Simulation summary

W4CuAl5 [P4/mmm]
functional: optB88-vdW
theoretical band gap: 0.00 eV

IrNi7 [Fm-3m]
functional: AM05
theoretical band gap: 0.00 eV

IrRhZnGa [F-43m], +1.5% biaxial strain in the (110) plane
functional: HSE06
theoretical band gap: 0.00 eV

Y2CN2O2 [P-3m1]
functional: r2SCAN0
theoretical band gap: 6.10 eV

Pb2CdO2ICl [Cm]
functional: r2SCAN+rVV10
theoretical band gap: 2.43 eV

ordered Mg0.75Zn0.25O [Cmmm], at 8 GPa
functional: HSE06
theoretical band gap: 5.64 eV

BeCd3Te4 [Cm]
functional: HSE06
theoretical band gap: 1.86 eV

Ga3Al3P2Sb4 [P3m1], -1.5% uniaxial strain along [11-20]
functional: HSE06
theoretical band gap: 0.18 eV

ZnIn2SnN4 [I-4], +6.75% shear strain between [100] and [001]
functional: N12
theoretical band gap: 0.00 eV

ReRh2 [Cmcm], +2% biaxial strain in the (010) plane
functional: WC
theoretical band gap: 0.00 eV

VWCN [Pm]
functional: mTASK
theoretical band gap: 0.00 eV

NaAg3ZrTe4 [P-43m]
functional: RS-DDH+SOC
theoretical band gap: 2.49 eV

Ba2Mg2As2O [P63/mmc], on the lattice of Ba2Mg2Sb2O
functional: N12-SX
theoretical band gap: 1.48 eV

Be2TeO [P-4m2]
functional: rMS-RPBEl
theoretical band gap: 0.00 eV

ordered Ba2Sb0.5As0.5 [P4/mmm]
functional: HSE12
theoretical band gap: 0.00 eV

4H-ZnS [P63mc], +2% uniaxial strain along [11-20], other dimensions held
functional: HSE06
theoretical band gap: 3.32 eV
experiment: unstrained ZnS (4H, P63mc): band gap 3.85 eV

lutetium niobate [P4/nbm]
functional: DD-RSH-CAM
theoretical band gap: 6.34 eV

Na2PtI6 [R-3], +3% uniaxial strain along [11-20], other dimensions held
functional: rVV10
theoretical band gap: 0.82 eV

MgThBr6 [P-31m]
functional: DD-r2SCANH
theoretical band gap: 6.10 eV

Li4CaBi2 [R-3m], on the lattice of Li4CaSb2
functional: HSE06
theoretical band gap: 0.88 eV

211 MAX phase Ta2AlC
functional: LDA
theoretical band gap: 0.00 eV
experiment: band gap 0 eV (211 MAX phase, a metal, no gap)

Na2HgSiSe4 [I-42m]
functional: HSE06
theoretical band gap: 2.29 eV

FrCs4HBr4 [I4/m], -1.5% uniaxial strain along [100]
functional: DD-r2SCANH+SOC
theoretical band gap: 5.57 eV

Y5InN6 [P2/m]
functional: GW (G0W0 from r2SCAN)
theoretical band gap: 1.28 eV

gamma-CuTi-type TiAg, +1.2% shear strain between [100] and [001]
functional: PBEsol
theoretical band gap: 0.00 eV

SrGa2SiN4 [I-42m]
functional: LDA
theoretical band gap: 1.23 eV

CaCu2SiTe4 [I-42m]
functional: evGW0@r2SCAN
remark: doubtful: the k-mesh, or the interpolation on it, may be too coarse
theoretical band gap: 1.66 eV

Bi2InSbSe6 [Pm]
functional: LDA
theoretical band gap: 0.18 eV

ordered Mg0.5Zn0.5Zr [P4/mmm]
functional: LDA
theoretical band gap: 0.00 eV

Cs2NaRhI4Br2 [C2/m]
functional: DD-r2SCANH
theoretical band gap: 3.23 eV

Ni2Ag5 [C2/m]
functional: r2SCAN+rVV10
theoretical band gap: 0.00 eV

CaNb2Ir2 [I4/mmm]
functional: HISS
theoretical band gap: 0.00 eV